With scalar-relativistic r2SCAN, we obtain for a two-atom system of uncharged Fe and I in free space (lowest electronic state found, positive if the I end is positive) a dipole moment (1.3 Å apart) of -0.78 D, a dipole moment (1.4 Å apart) of -1.37 D, a dipole moment (1.5 Å apart) of -1.71 D, a dipole moment (1.6 Å apart) of -1.95 D, a dipole moment (1.8 Å apart) of -2.40 D and a dipole moment (2 Å apart) of -2.91 D.
Calculations on gaseous SnMe3(NC4H8) (NC4H8: pyrrolidino) with PBE0-D3(BJ) yield a dipole moment of 0.84 D, a HOMO energy of -5.73 eV, a calculated HOMO-LUMO gap of 5.35 eV, a zero-point energy of 594.1 kJ/mol, a standard entropy at 298 K of 495 J/(mol K) and a harmonic wavenumber of the strongest infrared band of 2904 cm-1.
Calculations on gaseous WH(SiH3)Cp2 with ωB97X-D3(BJ) yield a dipole moment of 3.85 D.
Calculations on gaseous AlBrCl2 with PBE0-D3(BJ) yield a dipole moment of 0.26 D, a HOMO energy of -8.96 eV, a calculated HOMO-LUMO gap of 7.39 eV, a zero-point energy of 11.6 kJ/mol and a standard entropy at 298 K of 334 J/(mol K).
With scalar-relativistic r2SCAN, we obtain for a two-atom system of uncharged Ar and Pb in free space (lowest electronic state found, positive if the Pb end is positive) a dipole moment (1.3 Å apart) of -4.18 D, a dipole moment (1.4 Å apart) of -4.52 D, a dipole moment (1.5 Å apart) of -4.63 D, a dipole moment (1.6 Å apart) of -4.56 D, a dipole moment (1.8 Å apart) of -4.08 D and a dipole moment (2 Å apart) of -3.40 D.
With scalar-relativistic r2SCAN, we obtain for a two-atom system of uncharged Al and Rb in free space (lowest electronic state found, positive if the Rb end is positive) a dipole moment (1.8 Å apart) of 7.07 D, a dipole moment (2 Å apart) of 7.19 D, a dipole moment (2.2 Å apart) of 7.30 D, a dipole moment (2.4 Å apart) of 7.51 D, a dipole moment (2.6 Å apart) of 7.88 D and a dipole moment (2.8 Å apart) of 8.42 D.
With ωB97X-D3(BJ), we obtain for gaseous MoO(SiH2Cl)Cl3 (remark: a species has a lower, rearranged form) a dipole moment of 1.14 D.
Calculations on gaseous WCl5(OtBu) with PBE0-D3(BJ) yield a dipole moment of 5.66 D, a HOMO energy of -8.54 eV, a calculated HOMO-LUMO gap of 3.93 eV, a zero-point energy of 349.1 kJ/mol, a standard entropy at 298 K of 541 J/(mol K) and a harmonic wavenumber of the strongest infrared band of 1040 cm-1.
With scalar-relativistic r2SCAN, we obtain for a two-atom system of uncharged Cr and Bi in free space (lowest electronic state found, positive if the Bi end is positive) a dipole moment (0.7 Å apart) of 1.74 D, a dipole moment (0.8 Å apart) of 2.14 D, a dipole moment (0.9 Å apart) of -2.29 D, a dipole moment (1 Å apart) of -3.26 D, a dipole moment (1.1 Å apart) of -3.26 D and a dipole moment (1.2 Å apart) of -1.33 D.
With PBE0-D3(BJ), we obtain for gaseous La(OtBu)3 a dipole moment of 2.92 D, a HOMO energy of -6.99 eV, a calculated HOMO-LUMO gap of 5.81 eV, a zero-point energy of 981.4 kJ/mol, a standard entropy at 298 K of 681 J/(mol K) and a harmonic wavenumber of the strongest infrared band of 1014 cm-1.
With PBE0-D3(BJ), we obtain for gaseous B(NHtBu)3 a dipole moment of 0.01 D, a HOMO energy of -6.05 eV, a calculated HOMO-LUMO gap of 5.78 eV, a zero-point energy of 1106.8 kJ/mol, a standard entropy at 298 K of 606 J/(mol K) and a harmonic wavenumber of the strongest infrared band of 1533 cm-1.
Calculations on a two-atom system of uncharged H and La in free space (lowest electronic state found, positive if the La end is positive) with scalar-relativistic r2SCAN yield a dipole moment (0.25 Å apart) of 0.88 D, a dipole moment (0.3 Å apart) of 1.04 D, a dipole moment (0.35 Å apart) of 1.24 D, a dipole moment (0.4 Å apart) of 1.38 D, a dipole moment (0.45 Å apart) of 1.21 D and a dipole moment (0.5 Å apart) of 0.15 D.
With PBE0-D3(BJ), we obtain for gaseous TiCl3(dmae) (dmae: 2-dimethylaminoethoxo) a dipole moment of 6.88 D, a HOMO energy of -8.22 eV, a calculated HOMO-LUMO gap of 5.48 eV, a zero-point energy of 396.2 kJ/mol, a standard entropy at 298 K of 473 J/(mol K) and a harmonic wavenumber of the strongest infrared band of 1138 cm-1.
With ωB97X-D3(BJ), we obtain for gaseous Ni(tmeda)Cl (tmeda: tetramethylethylenediamine) a dipole moment of 9.25 D.
With ωB97M-V without VV10//ωB97X-D3(BJ), we obtain for gaseous In(OEt) (name: ethoxoindium) a dipole moment of 1.60 D.
With ωB97M-V without VV10//ωB97X-D3(BJ), we obtain for gaseous Ge(CH2Ph)Cl3 (name: (benzyl)trichlorogermane) a dipole moment of 2.76 D.